## thermal atomic layer deposition of iridium on Ir(111) from Ir(MeCp)(chd) with N2O as the co-reactant, doses: 10 Pa for 2 s then 100 Pa for 10 s, with 5 s purges, chd: 1,3-cyclohexadiene
a mean-field microkinetic model on rev-vdW-DF2 (worse than guessing on published processes) results
remark: this model missed its lab check; the model has no sink for the precursor's carbon, so any that stays limits growth; etching; that may be false, as this functional puts deposition too far uphill; the outcome rests on a by-product's vapour pressure, which is very unsure; etching may be this functional's error
net Ir deposition per ALD cycle at 400 °C: -0.69 atoms/nm²

## thermal ALD of IrSi on Si-terminated IrSi(011) (axes b < a < c) from Ir(EtCp)(cod), then SiH3Cl, doses: 10 Pa for 2 s then 100 Pa for 10 s, with 5 s purges, cod: 1,5-cyclooctadiene
a mean-field microkinetic model on optB88-vdW//rev-vdW-DF2 (worse than guessing on published processes) results
remark: this model missed its lab check; growth from the precursor alone may be false; the model has no sink for the precursor's carbon, so any that stays limits growth; some by-products' volatility is assumed; no growth of IrSi, with solid C favoured; that may be false, as this functional puts deposition too far uphill
net Ir deposition per ALD cycle at 300 °C: 0.00 atoms/nm²
net Si deposition per ALD cycle at 300 °C: 0.00 atoms/nm²
net Ir deposition per ALD cycle at 400 °C: 0.00 atoms/nm²
net Si deposition per ALD cycle at 400 °C: 0.00 atoms/nm²